WO3 (Pbcn), +2.4% uniaxial strain along [001]
functional: HSE
remark: doubtful
reciprocal of the direction-averaged inverse hole effective mass: 1.604 m₀

Pb$_3$Mg$_3$S$_2$Se$_4$ (P$\bar{3}$m1)
functional: DFT-LDA
reciprocal of the direction-averaged inverse hole effective mass: 0.201 m₀

C$_6$H$_2$B$_2$Cl$_2$O$_4$ (P$\bar{1}$), P = 6 GPa
functional: DFT-LDA
remark: doubtful
reciprocal of the direction-averaged inverse hole effective mass: 1.166 m₀

CuFeBr$_2$I$_2$ (C2)
functional: GGA-PBEsol
reciprocal of the direction-averaged inverse hole effective mass: 0.938 m₀
maximum site-projected spin moment: 3.475 μB

C$_{18}$H$_{18}$Br$_2$N$_2$O$_2$ (P$\bar{1}$), P = 1 GPa
functional: r²SCAN+D3(BJ)
reciprocal of the direction-averaged inverse hole effective mass: 2.696 m₀

K$_2$MnCl$_4$Br$_2$ (I4/mmm)
functional: GGA-PBEsol
remark: doubtful
reciprocal of the direction-averaged inverse hole effective mass: 1.171 m₀

N (P6$_3$/mmc)
functional: HSE06+D3
remark: doubtful
reciprocal of the direction-averaged inverse hole effective mass: 3.273 m₀

C$_4$H$_9$N$_7$ (P2$_1$/m), P = 6 GPa
functional: PBEsol+D3
remark: doubtful
reciprocal of the direction-averaged inverse hole effective mass: 5.573 m₀

La2NSeF (C2/m)
functional: r²SCAN
remark: doubtful
reciprocal of the direction-averaged inverse hole effective mass: 1.653 m₀

SO$_3$ (P2$_1$/c), strained +2.25% in shear between [001] and [010]
functional: rev-vdW-DF2
reciprocal of the direction-averaged inverse hole effective mass: 3.572 m₀
50th-percentile optical transition energy: 10.13 eV
strain energy: 0.192 meV/atom
shear stress σ$_s$: 0.190 GPa

C$_2$H$_6$Zn (P2$_1$/c)
functional: SCAN+rVV10
remark: doubtful
reciprocal of the direction-averaged inverse hole effective mass: 2.462 m₀

Na2TlAsO4 (I-42m), on the lattice of Na2TlPO4
functional: LAK
reciprocal of the direction-averaged inverse hole effective mass: 1.289 m₀

HfZrSn$_2$S$_8$ (C2/m), (001) biaxial strain, ε$_∥$ = +2.4%, ε$_⊥$ = 0
functional: r²SCAN
remark: doubtful
reciprocal of the direction-averaged inverse hole effective mass: 0.504 m₀

SnGeSi$_2$O$_8$ (Pm)
functional: mTASK
reciprocal of the direction-averaged inverse hole effective mass: 1.377 m₀

Rb$_3$SbF$_6$ (R3), +2% equibiaxial strain in (0001)
functional: PBEsol+D3(BJ)
remark: doubtful
reciprocal of the direction-averaged inverse hole effective mass: 6.914 m₀

SnH$_3$BCl$_5$NSi (P2$_1$/m)
functional: DFT-LDA
reciprocal of the direction-averaged inverse hole effective mass: 3.419 m₀